First-principles data

According to B2GP-PLYP-D3(BJ)//ωB97X-D3(BJ), the gas-phase ion-pair formation e⁻ + Ir(C5Me5)(cod) → Ir(cod)⁺ + C5Me5⁻ + e⁻ (cod: 1,5-cyclooctadiene) (remark: not checked against measurements) has a thermochemical threshold Eth(0 K) of 9.93 eV. At the r2SCAN level, the Σ77 (8-23)[11-2] symmetric tilt grain boundary in fcc Cu shows a radius of the largest interstitial hole, to the nearest nucleus of 2.01 angstrom. At the ωB97M(2) with measured sublimation enthalpies and rev-vdW-DF2's formation energy of the solid level, the reaction 3 Ir(CH2CHCH2)(CO)3(g) + 5 SiH3CH3(g) → Ir3Si5(s) + 3 CH3CHCH2(g) + 5/2 C2H4(g) + 9 CO(g) + 17/2 H2(g) (remark: the same calculation in ωB97M-V missed its lab check) shows an enthalpy of reaction at 298 K of 2.95 eV. At the r2SCAN level, 4H-SiC (P63mc) with Ga on 2.08% of the Si sites (1.0×10²¹ cm⁻³) (periodic array of neutral dopants, site beside 4 C (hexagonal), at the undoped r2SCAN lattice, site symmetry 3m, no spin-orbit coupling) (remark: the same calculation in HSE06 missed its lab check; another form is close in energy, and other methods may prefer it) shows an optical effective mass of holes m*_opt of 1.21 m_0 and an unscreened free-carrier plasma energy of 1.07 eV. At the LAK with a full core hole on r²SCAN geometries level, an O atom (neighbours In at 2.09 Å (which has 6 O), In at 2.09 Å (6 O), In at 2.16 Å (6 O)) in low-density amorphous InGaZnO4 (5.53 g/cm³) (pristine structure from quench run 3, 1 eV line broadening, absolute energy scale set by the measured peak of ZnO) (remark: not checked against measurements; a learned potential made the glass) shows an O K-edge absorption cross section at the 1st of 2 peaks of 1.29 Mb and an O K-edge absorption cross section at the 2nd of 2 peaks of 0.78 Mb. According to RPBE on rescaled rev-vdW-DF2 geometries, Br in place of one Al atom 4.2 Å below the Al/Ru-terminated RuAl(110) surface (remark: the same calculation in rev-vdW-DF2 missed its lab check on pure metals) has a Br_Al defect formation energy with chemical potentials fixed by gas-phase HBr minus ½ H2 for Br and the elemental solid for Al of 5.02 eV. According to CCSD(T)//ωB97X-D3(BJ), the gas-phase dissociation Te(SiMe3)2 → Te(SiMe3) + SiMe3 (remark: not checked against measurements) has a bond dissociation energy at 0 K of 2.95 eV. According to B2GP-PLYP-D3(BJ)//ωB97X-D3(BJ), the gas-phase dissociative ionization e⁻ + SiBr(NMe2) → Si(NMe2) + Br⁺ + 2 e⁻ (remark: not checked against measurements) has a thermochemical threshold Eth(0 K) of 15.44 eV. According to ωB97M-V/SMD//B3LYP-D4, the aqueous cleavage of the Ga-O bond of Ga(OH)F(H2O)-OGa(OH)2(H2O) (a cluster model of Ga2O3) by HF (3 further explicit waters, etchant at 1 mol/L, a path on which the metal first binds the new group) (remark: this method missed its lab check; the metal has fewer neighbors than in many solids, so may react far more easily than its film; the metal may hold too few waters; ωB97M-V's barriers on metals are below measured ones; forms with a further bridge, which can be much lower, were left out) has a largest free energy barrier at 25 °C measured from the reactants or any preceding minimum of 41.3 kJ/mol and a log10 of the per-bond transition state theory rate in s⁻¹ at 25 °C in 1 M etchant of 5.5. At the harmonic transition-state theory on RPBE//rev-vdW-DF2 level, the elementary step SiI* + * → I* + Si* on Mo(110) with 16.9 Si/nm² pre-adsorbed (supercell area of 1.12 nm²) (remark: the barrier may be too high, as the path starts above the reactants' lowest state; the saddle has no imaginary mode on a rigid slab) shows a log10 kb (s⁻¹ per site, unit coverages) at 300 °C of 9.4. At the rev-vdW-DF2//r²SCAN+rVV10 level, the etch step (*N)ZrF3 + H2O(g) → *NH + ZrF3(OH)(g) (H2O breaking the last Zr-N back bond; once the site has reacted with 2 HF; Zr in place of the reacting Si atom; the site also has a dative bond to *NH2) on (0001)-oriented β-Si3N4 covered by NH2 and NH species at respective areal densities of 6.0 and 6.0 per nm² (cell area 1.50 nm²) (remark: r2SCAN+rVV10 missed its lab check on barriers) shows an activation energy Ea with respect to the adsorbed reactant state of 0.58 eV, a transition-state energy minus the sum of the isolated reactant energies of 0.10 eV, a transition-state energy relative to the adsorbed products of 0.94 eV and a largest forward energy span between any two states of the reaction profile, including desorption of 1.52 eV. According to ωB97M-V/SMD//B3LYP-D4, the aqueous oxidation of the Si-C bond of Si(OSiH3)3-CH3 (a cluster model of a low-k organosilicate) by H2O2 with F⁻ (stepwise oxidation mechanism, with 3 additional explicit waters, etchant as a preformed complex at 1 M) (remark: this method missed its lab check) has an electronic energy of the entrance-channel complex relative to the separated-reactant asymptote of -28.7 kJ/mol, an electronic energy of the first saddle point (Si–O bond making with H transfer) relative to the separated-reactant asymptote of 17.5 kJ/mol, an electronic energy of the intermediate (IM, adduct) relative to the separated-reactant asymptote of 6.6 kJ/mol, an electronic energy of the second transition state relative to the separated reactants (C-O forms, Si-C breaks, O-O breaks and H transfer) of 96.8 kJ/mol and an electronic energy ΔE of the product complex referenced to the free reactants of -375.7 kJ/mol.